Computed values

| Compound | System | Method | Remark | Result |
|---|---|---|---|---|
| the reaction SiH4* → SiH3* + H* on Si-terminated tetragonal MoSi2(112) precovered with 16.9 F per nm² | 1.24 nm² cell | rev-vdW-DF2 | not checked against measurements; the surface itself rearranges; the layer rearranges into a higher form than its reference, and a lower one may exist; the layer has a lower arrangement that the search missed; may include a further rebuilding of the surface | reaction energy at infinite separation of the adsorbed species 0.64 eV |
| ferroelectric LiTaO3 | niobium substituting for lithium (Nb_Li) | DD-RSH-CAM | less sure for a partly filled d or f shell; a charge may not be stable | transition level ε(2+/+) measured from the VBM 5.30 eV; transition level ε(2+/+) measured down from the CBM 1.24 eV; transition level ε(+/0) measured from the VBM 5.45 eV; donor ionization energy (+/0) 1.09 eV |